{"formula": "half-Heusler lithium zinc antimonide", "xc": "G0W0 with the Wannier-Mott model (from r²SCAN)", "remark": "with the binding by the Wannier-Mott model", "lowest zero-momentum exciton energy E_X (G0W0/BSE) [eV]": 1.63}
{"formula": "BaBe(PO4)F", "sg": "Cc, #9", "xc": "G0W0 with the Bethe-Salpeter equation (from r²SCAN)", "lowest zero-momentum exciton energy E_X (G0W0/BSE) [eV]": 8.78, "computed binding energy of the exciton associated with the optical gap [eV]": 1.14}